DFT results

| crystal | system | functional | remark | result |
|---|---|---|---|---|
| CH3CHBr + H channel of gas-phase C2H5Br dissociation | parent molecule: bromoethane | ωB97M-V//ωB97X-D3(BJ) | not checked against measurements | 0 K bond dissociation energy 4.16 eV |
| an extra Be atom in amorphous Al2O3 | charge +2, mean over cells | r2SCAN+rVV10 on r2SCAN geometries | not checked against measurements; a learned potential made the glass | overall barrier to travel 10 Å from the most stable position 2.55 eV |
| amorphous HfO2 surface with an OH density of 6.7 nm⁻² | reaction O-H* + Ru(tmm)(CO)3 → O-Ru(CO)3(tmm·H)* (Ru(tmm)(CO)3 = tricarbonyl(trimethylenemethane)ruthenium) at a full inhibitor layer of ethanol (bound by EtOH + OH* → C2H5O* + H2O; 5.9 per nm²), less one molecule per cell,, 1.19 nm² supercell, gas pressure 10 Pa | transition-state theory on r2SCAN+rVV10 | not checked against measurements; from a constrained structure, not a true saddle; one patch of a glass that a learned potential made; the product can fall back, so it assumes a further step that takes 1 s; with estimated vibrations | log10 of the net turnover frequency in s⁻¹ at 150 °C, neglecting competing reactions -30.0; log10 of the net turnover frequency in s⁻¹ at 250 °C, neglecting competing reactions -27.0; log10 of the net turnover frequency in s⁻¹ at 350 °C, neglecting competing reactions -25.0 |
| perovskite SrTiO3:Y,Al (3 Y_Sr + 3 Al_Ti per 8 f.u.) | single quasirandom supercell with P1 symmetry at zero stress | PBEsol | not checked against measurements | lowest zone-centre optical mode frequency (40-atom cell, LO–TO splitting neglected) 47 1/cm; highest zone-centre optical phonon frequency in the 40-atom cell without LO-TO splitting 795 1/cm |